DFT results

tetragonal PbPd5Sb in P4/mmm, No. 123 by r2SCAN meta-GGA => reflectivity R(λ = 589 nm) 65.15 %, absorption index k at 589 nm 3.967, n at 193 nm 1.342, absorption index k at 193 nm 1.748
monoclinic SbTeSe3 in P2_1/m, No. 11, at 4.5 GPa by r²SCAN+D4 => reflectivity R(λ = 589 nm) 53.47 %, n at 589 nm 4.546, absorption index k at 589 nm 2.885, n at 193 nm 0.962, absorption index k at 193 nm 1.766
trigonal Al2NbMo3N2 in P3m1, No. 156 by GGA-PBEsol => reflectivity R(λ = 589 nm) 49.29 %, n at 589 nm 3.625, absorption index k at 589 nm 2.684, n at 193 nm 1.891, absorption index k at 193 nm 2.570
TiCo5Al4 in P4/mmm by r2SCAN meta-GGA (remark: doubtful) => reflectivity R(λ = 589 nm) 46.41 %, n at 589 nm 3.373, absorption index k at 589 nm 2.461, n at 193 nm 2.053, absorption index k at 193 nm 2.135
cubic NGO in Pm-3m, No. 221 by r2SCAN meta-GGA => reflectivity R(λ = 589 nm) 14.64 %, n at 589 nm 2.231, absorption index k at 589 nm 0.126, n at 193 nm 2.624, absorption index k at 193 nm 0.688
orthorhombic PdAu2Ta in Pmmn, No. 59 by LAK => reflectivity R(λ = 589 nm) 46.12 %, n at 589 nm 3.526, absorption index k at 589 nm 2.386, n at 193 nm 1.599, absorption index k at 193 nm 2.303
orthorhombic Al6NbTi in Cmme, No. 67, at 8 GPa by LAK => reflectivity R(λ = 589 nm) 52.01 %, absorption index k at 589 nm 2.612, n at 193 nm 1.704, absorption index k at 193 nm 3.293
Cr2B in I4/mcm, -1% uniaxial strain along [001] by r2SCAN meta-GGA => reflectivity R(λ = 589 nm) 60.54 %, n at 589 nm 3.613, absorption index k at 589 nm 3.917, n at 193 nm 1.328, absorption index k at 193 nm 2.540
orthorhombic InPt4La in Cmmm, No. 65 by r2SCAN meta-GGA => reflectivity R(λ = 589 nm) 60.15 %, n at 589 nm 2.765, absorption index k at 589 nm 3.685, n at 193 nm 1.504, absorption index k at 193 nm 1.531
cubic mercuric selenide in I-43m, No. 217 by r2SCAN meta-GGA => reflectivity R(λ = 589 nm) 27.75 %, n at 589 nm 2.993, n at 193 nm 2.043, absorption index k at 193 nm 1.113 [experiment: HgSe (F-43m): refractive index = 3.46 (at 589 nm)]
trigonal ZnCoCa2O2S2 in P3m1, No. 156 by HSE06 hybrid DFT => reflectivity R(λ = 589 nm) 12.56 %, n at 589 nm 2.098, absorption index k at 589 nm 0.000, n at 193 nm 2.693, absorption index k at 193 nm 0.992
Mg5Y in P4/mmm by r2SCAN meta-GGA => reflectivity R(λ = 589 nm) 72.09 %, n at 589 nm 2.184, absorption index k at 589 nm 4.600, n at 193 nm 0.347, absorption index k at 193 nm 1.463
tetragonal InNi4Ce2Si3 in P-4m2, No. 115 by GGA-PBEsol => reflectivity R(λ = 589 nm) 51.95 %, n at 589 nm 2.449, absorption index k at 589 nm 2.914, n at 193 nm 1.824, absorption index k at 193 nm 2.180
tetragonal ZnSc2 in I4/mmm, No. 139 by DFT-LDA => reflectivity R(λ = 589 nm) 52.79 %, n at 589 nm 2.481, absorption index k at 589 nm 2.983, n at 193 nm 0.939, absorption index k at 193 nm 2.498
tetragonal VBBiO in P4/nmm, No. 129 by GGA-PBEsol => reflectivity R(λ = 589 nm) 66.16 %, n at 589 nm 3.498, absorption index k at 589 nm 4.595, n at 193 nm 0.822, absorption index k at 193 nm 1.817
cubic YPb2SbO6 in Fm-3m, No. 225, lattice fixed to that of Ba2YSbO6 by HSE06 hybrid DFT => reflectivity R(λ = 589 nm) 14.89 %, n at 589 nm 2.256, absorption index k at 589 nm 0.000, n at 193 nm 2.452, absorption index k at 193 nm 1.177